Simulation summary

formula & system & functional & remark & result \\
\hline
clean C54-TiSi2(001) & Br atom (bonded to Ti of the surface; one of 2 alike) of reacted Br2 (split into 2 × Br (on Ti)), surface coverage 0.64 nm⁻² & RPBE ΔSCF on r2SCAN+rVV10 geometries & not checked against measurements; the thin slab distorts; the surface is metastable, as it has a lower form; other products may be lower & Br 3d5/2 XPS BE shift (ref. Br bonded to Br in Br2 gas, adsorbate-free surface WF added) -5.22 eV \\
clean W(110) & Br atom (bonded to H, and to 2 W of the surface) of intact adsorbed HBr, surface coverage 0.88 nm⁻² & PBEsol ΔSCF on r2SCAN+rVV10 geometries & not checked against measurements; at best metastable, as a reacted form is lower & Br 3d5/2 binding energy shift relative to Br bonded to H in gas-phase HBr (work function of the adsorbate-free surface added) -1.46 eV \\
α-cristobalite-type SiO2(101) with a surface OCH3 concentration of 4.9 × 10¹⁸ m⁻² & Br atom (bonded to C of the surface; accepting an H bond from O) of reacted HBr (split into CH3Br (with CH3 from the slab, with no bond to the surface) and H (on O)), surface coverage 0.61 nm⁻² & r2SCAN ΔSCF on r2SCAN+rVV10 geometries & not checked against measurements; other products may be lower & Br 3d5/2 BE shift (reference: Br attached to H in HBr vapor) -1.95 eV; initial-state term of ΔE_B(Br 3d5/2) relative to Br attached to H in HBr gas -0.50 eV; Br 3d5/2 core-level shift minus its initial-state part, relative to Br bonded to H in gas-phase HBr -1.45 eV \\
clean α-Al2O3(0001) & Br atom (bonded to Ti, and to Al of the surface; Br-Ti 2.77 Å, Br-surface Al 2.39 Å; one of 2 alike) of intact adsorbed TiBr4, surface coverage 0.73 nm⁻² & HSE06 ΔSCF on r2SCAN+rVV10 geometries & not checked against measurements; partly dissociated, with a bond stretched by over 18% & Br 3d5/2 BE shift (reference: Br attached to Ti in TiBr4 vapor) -1.69 eV \\
GaN(10-10) (clean surface) & Br atom (bonded to H, and to Ga of the surface) of intact adsorbed HBr, surface coverage 1.01 nm⁻² & PBEsol ΔSCF on r2SCAN+rVV10 geometries & not checked against measurements; at best metastable, as a reacted form is lower & Br 3d5/2 BE shift (reference: Br attached to H in HBr vapor) -0.89 eV \\
bare 4H-SiC(11-20) & Br atom (bonded to Si of the surface) of reacted HBr (split into Br (on Si) and H (on C)), surface coverage 0.93 nm⁻² & HSE06 ΔSCF on r2SCAN+rVV10 geometries & not checked against measurements; other products may be lower & Br 3d5/2 BE shift (reference: Br attached to H in HBr vapor) -3.23 eV \\
bare TiN(100) & Br atom (in Br3Si; bonded to Si, and to Ti of the surface; one of 2 alike) of reacted SiBr4 (split into Br3Si (on Ti) and Br (on Ti)), coverage 0.86 per nm² & r2SCAN ΔSCF on r2SCAN+rVV10 geometries & not checked against measurements; other products may be lower & Br 3d5/2 binding energy shift relative to Br bonded to Si in gas-phase SiBr4 (work function of the adsorbate-free surface added) -3.92 eV; Br 3d5/2 BE shift, initial-state part (adsorbate-free surface WF added, reference: Br bonded to Si in gas-phase SiBr4) -1.75 eV; Br 3d5/2 BE shift due to final-state effects, referenced to Br bound to Si in SiBr4 vapor (WF of the adsorbate-free surface added to the BE) -2.17 eV \\